First-principles data

Task: estimate the GGA-PBE result for Ni$_{2}$Ta$_{2}$Ti$_{2}$C in I$\bar{4}$m2, No. 119.
Answer: net magnetic moment μ 0.00 μB per atom

Q: What does GFN1-xTB (tight binding) give for ordered Zr$_{0.2}$Ti$_{0.8}$N in C2/m, No. 12?
A: The mean atomic volume is 9.3 A^3/atom.

Q: What does GW (G0W0@PBE) give for anatase hafnium oxide in I4$_{1}$/amd, No. 141?
A: The calculated band gap is 6.35 eV.
Measurements on HfO2 (phase not stated) find a band gap of 5.8 eV (approximate).

Q: What does PBE+D3(BJ) give for SnCdO$_{2}$ in P4/nmm, No. 129?
A: The calculated band gap is 1.00 eV.

Task: estimate the GGA-PBEsol result for FeIr2Ni in P-6m2 (on the lattice of FeCo2Ni).
Answer: Fermi velocity averaged over the Fermi surface 3.612 10⁵ m/s, free-carrier plasma energy averaged over all directions 7.301 eV, ab-plane unscreened plasma frequency 7.640 eV, Drude plasma frequency for light polarized along c 6.569 eV, ρ × λ (directional average) 4.726 10⁻¹⁶ Ω m² and ρλ perpendicular to the c-axis 4.655 10⁻¹⁶ Ω m²

Task: estimate the PBE+D3(BJ) result for ReMo$_{3}$S$_{8}$ in Pmm2, No. 25 (biaxial ε$_{∥}$ = -3%, (010) plane).
Answer: longest Mo–neighbour distance in the first coordination sphere 2.417 Å and out-of-plane strain normal to (010) 1.339 %

Q: What does PET-MAD-S 1.6+D3(BJ) (machine-learned potential) give for MoW$_{2}$S$_{6}$ in P3m1, No. 156 (biaxial ε$_{∥}$ = +3%, (0001) plane)?
A: The mean atomic volume is 18.8 A^3/atom.

Q: What does WC give for InScN2 in P3m1 (remark: doubtful)?
A: The reciprocal of the direction-averaged inverse hole effective mass is 0.567 m_0.